Simulation summary

We ran HSE06+SOC on the junction between Ga0.9375In0.0625N and Ga0.3125Al0.6875N grown on GaN(0001) and found that its CBO (Ga0.3125Al0.6875N relative to Ga0.9375In0.0625N) is 0.994 eV, its theoretical bandgap of Ga0.9375In0.0625N is 2.962 eV and its theoretical bandgap of Ga0.3125Al0.6875N is 4.447 eV.

We ran r²SCAN on crystalline Ti3ScN4/a-HfO2 (remark: a learned potential made the glass; this method failed its lab check) and found that its effective gate work function φm,eff is 3.732 eV.

When InI(010) covered by Sc2O3(100) is calculated with r2SCAN+rVV10 with HSE06 band edges, the VBO (Sc2O3 relative to InI) is -3.17 eV and the CBO (Sc2O3 relative to InI) is 1.09 eV.

We ran r2SCAN+rVV10 with HSE06 band edges on a ZrC(100)/AlInP2(100) [zincblende (110)] stack (remark: this method failed a lab check: a barrier's change between two metals on one substrate) and found that its φBn is 0.34 eV and its φBp is 1.84 eV.

We ran r²SCAN on ScRh on BP(110) and found that its interfacial energy γ is 1.21 J/m².

We ran HSE06+SOC on the junction between GaP0.4375As0.5625 and In0.0625Al0.8125Ga0.125P grown on GaP(001) and found that its CBO (In0.0625Al0.8125Ga0.125P relative to GaP0.4375As0.5625) is -0.479 eV, its VBO (GaP0.4375As0.5625 relative to In0.0625Al0.8125Ga0.125P) is 0.877 eV, its theoretical bandgap of GaP0.4375As0.5625 is 1.764 eV and its theoretical bandgap of In0.0625Al0.8125Ga0.125P is 2.162 eV.

We ran r2SCAN+rVV10 with HSE06 band edges on a Ta2N(10-10)/KYS2(10-14) stack (remark: this method failed a lab check: a barrier's change between two metals on one substrate) and found that its φBn is 0.57 eV and its φBp is 2.68 eV.

We ran r2SCAN+rVV10 with HSE06 band edges on a vertical Bi2Se3/HfNBr heterostructure of monolayers (remark: this method failed a lab check: barrier for holes) and found that its VBO (HfNBr relative to Bi2Se3) is -0.667 eV.

When LaP(100) covered by InOF(011) is calculated with r2SCAN+rVV10 with HSE06 band edges, the VBO (InOF relative to LaP) is -3.62 eV and the CBO (InOF relative to LaP) is -0.55 eV.

When an ErH2/Si(001) stack is calculated with r²SCAN, the interfacial energy γ is 0.41 J/m².

When Tc3Ba/a-Al2O3 is calculated with r2SCAN with HSE06 band edges (remark: a learned potential made the glass; doubtful), the φBp is 5.15 eV.

We ran r²SCAN on crystalline ScTiN2 on amorphous HfO2 with 2 O/nm² between them (remark: a learned potential made the glass) and found that its work function of the metal surface exposed by separating the interface is 4.378 eV and its unrelaxed interfacial separation energy per unit area is 3.679 J/m².